DFT results

1. tetragonal B2Ir5Sc2Ti in P4/mbm: r²SCAN absorption of a small sphere in water (400 to 700 nm) 8.8 μm²/μm³, absorption of a small sphere in water (700 to 1350 nm) 3.5 μm²/μm³
2. trigonal As2C2Hf3Ta in P3m1: r²SCAN absorption of a small sphere in water (400 to 700 nm) 15 μm²/μm³, absorption of a small sphere in water (700 to 1350 nm) 5.6 μm²/μm³
3. orthorhombic AgSb2Sr in Pnma: r²SCAN+rVV10 absorption of a small sphere in water (400 to 700 nm) 17 μm²/μm³, absorption of a small sphere in water (700 to 1350 nm) 11 μm²/μm³
4. orthorhombic Pt4Sc5Si6 in Immm: r²SCAN absorption of a small sphere in water (400 to 700 nm) 11 μm²/μm³, absorption of a small sphere in water (700 to 1350 nm) 4.5 μm²/μm³
5. tetragonal Cu2Mg3Rh in P4/mmm: r²SCAN absorption of a small sphere in water (400 to 700 nm) 22 μm²/μm³, absorption of a small sphere in water (700 to 1350 nm) 2.9 μm²/μm³
6. tetragonal MoRu3V12 in P4/mmm: r²SCAN absorption of a small sphere in water (400 to 700 nm) 9.1 μm²/μm³, absorption of a small sphere in water (700 to 1350 nm) 3.5 μm²/μm³
7. hexagonal C2Nb4PSn in P-6m2: r²SCAN absorption of a small sphere in water (400 to 700 nm) 13 μm²/μm³, absorption of a small sphere in water (700 to 1350 nm) 5.9 μm²/μm³
8. orthorhombic AlPt2 in Pnma: r²SCAN absorption of a small sphere in water (400 to 700 nm) 16 μm²/μm³, absorption of a small sphere in water (700 to 1350 nm) 4.2 μm²/μm³
9. orthorhombic CuVZn in Cmme: r²SCAN absorption of a small sphere in water (400 to 700 nm) 13 μm²/μm³, absorption of a small sphere in water (700 to 1350 nm) 4.3 μm²/μm³
10. MgPd4GaAl2 in R-3m: r²SCAN absorption of a small sphere in water (400 to 700 nm) 36 μm²/μm³, absorption of a small sphere in water (700 to 1350 nm) 1.2 μm²/μm³
11. Sr2Zn5Si3 in P4mm: r²SCAN absorption of a small sphere in water (400 to 700 nm) 10 μm²/μm³, absorption of a small sphere in water (700 to 1350 nm) 7.0 μm²/μm³
12. C14 Laves phase Tc2Zr: r²SCAN absorption of a small sphere in water (400 to 700 nm) 9.5 μm²/μm³, absorption of a small sphere in water (700 to 1350 nm) 2.7 μm²/μm³
13. CrFe8 in I4/mmm: r²SCAN absorption of a small sphere in water (400 to 700 nm) 13 μm²/μm³, absorption of a small sphere in water (700 to 1350 nm) 4.4 μm²/μm³
14. orthorhombic AgAl3Sc4 in Pmmm: r²SCAN absorption of a small sphere in water (400 to 700 nm) 17 μm²/μm³, absorption of a small sphere in water (700 to 1350 nm) 4.4 μm²/μm³
15. Pu2C3 in I-43d: r²SCAN absorption of a small sphere in water (400 to 700 nm) 20 μm²/μm³, absorption of a small sphere in water (700 to 1350 nm) 6.7 μm²/μm³
16. tetragonal Rh2ScSn in P4/mmm: r²SCAN absorption of a small sphere in water (400 to 700 nm) 15 μm²/μm³, absorption of a small sphere in water (700 to 1350 nm) 5.7 μm²/μm³